First-principles data

Task: estimate the r2SCAN+rVV10 result for tetragonal Hg2Cd3TeS4 (I-4m2).
Answer: energy of formation -0.52 eV per atom

Q: What does r²SCAN give for Ta4NiRuC (F-43m)?
A: The shear modulus is 86 GPa and the Young's modulus is 232 GPa.

Q: What does r2SCAN+D4 give for tetragonal vanadium pentoxide (I4/m)?
A: The shear modulus is 30 GPa and the Young's modulus is 75 GPa.

Task: estimate the r²SCAN result for monoclinic Y2GaIrW2O12 (Pc).
Answer: bulk modulus 183 GPa

Q: What does r²SCAN give for C15 Laves phase CeIr2(100)?
A: The surface energy is 1.80 J/m².

Q: What does r²SCAN give for orthorhombic NdCoO3 (Pnma)?
A: The shear modulus is 101 GPa and the Young's modulus is 259 GPa.

Task: estimate the band alignment (HSE06, as a correction to r2SCAN+rVV10) result for orthorhombic Ga(OH)2F(100) (P212121) (against: InP) (remark: about 0.6 eV more on a face of like energy).
Answer: barrier for holes from InP by HSE06 at the most stable face 3.81 eV

Task: estimate the r²SCAN result for triclinic Ag2CrGe8Te11 (P1).
Answer: energy of formation -0.06 eV per atom

Task: estimate the a calculation of effective masses (r2SCAN on HSE06's structure, without spin-orbit coupling) result for tetragonal zinc antimonite (P42/mbc).
Answer: density-of-states mass of the electrons 3.16 mₑ, density-of-states mass of the holes 4.66 mₑ, mean hole mass 1.66 mₑ, electrons' least distance to the next band, among the states near their edge 0.00 eV, electron mass in the lightest direction 0.60 mₑ and electron mass in the heaviest direction 4.24 mₑ

Q: What does r2SCAN+rVV10 give for Ca3GeSe2S2 (P21)?
A: The density is 3.54 g/cm³ and the cohesive energy is 4.63 eV/atom.

Task: estimate the r²SCAN result for orthorhombic LuVO3 (Pnma).
Answer: bulk modulus 205 GPa

Q: What does r2SCAN, without spin-orbit coupling, at 300 K give for monoclinic CaMg2AsP (P2/c)?
A: The density-of-states mass of the electrons is 1.64 mₑ and the density-of-states mass of the holes is 0.62 mₑ.

Task: estimate the r²SCAN result for monoclinic Ba2Pt3O8(100) (C2/m).
Answer: ionization potential 1.82 eV

Task: estimate the r²SCAN result for trigonal KZr2CO2 (P-3m1).
Answer: shear modulus 93 GPa and Young's modulus 228 GPa

Q: What does PBEsol give for cubic Ca8Pa7TeF48(100) (Fm-3m) (remark: may be polar)?
A: The surface energy is 0.25 J/m².

Q: What does r²SCAN give for triclinic CsK3Sn2Cl8 (P1)?
A: The net moment is 0.00 μB per atom.

Task: estimate the r²SCAN result for monoclinic CsTa13GaBi4 (P2/m).
Answer: density 12.30 g/cm³, energy above competing phases 67 meV/atom, cohesive energy 6.16 eV/atom and states at Fermi level 0.81 per eV per atom

Task: estimate the r²SCAN result for Cu3O4 (C2/m) (remark: the magnetic order is undecided).
Answer: net moment 0.14 μB per atom

Task: estimate the DD-r2SCANH with spin-orbit coupling result for trigonal Na3Ge3TaSi2O14 (P321).
Answer: excess of the least direct gap over the band gap by DD-r2SCANH 0.21 eV

Task: estimate the HSE06 result for TlAuSe (Cmcm).
Answer: theoretical band gap 1.03 eV

Q: What does HSEsol give for tetragonal ZrIr2Zn (P4/mmm)?
A: The density is 14.90 g/cm³ and the energy above competing phases is 22 meV/atom.

Task: estimate the r²SCAN result for the (211) surface of TaWSi4 (P4/mmm).
Answer: surface energy 2.44 J/m²

Q: What does r²SCAN give for orthorhombic Mg2PN3(100) (Cmc21)?
A: The ionization potential is 3.76 eV.

Task: estimate the PBEsol result for monoclinic Ca2AgSi2 (C2/m).
Answer: net moment 0.00 μB per atom